Simulation summary

Task: estimate the scalar-relativistic r²SCAN result for the Li + Na system (two neutral atoms in free space) (lowest electronic state found, spin-unrestricted).
Answer: expectation value of S² (0.05 Å apart) 2.01, expectation value of S² (0.07 Å apart) 2.01, expectation value of S² (0.1 Å apart) 0.00, expectation value of S² (0.125 Å apart) 0.00, expectation value of S² (0.15 Å apart) 0.00 and expectation value of S² (0.2 Å apart) 2.00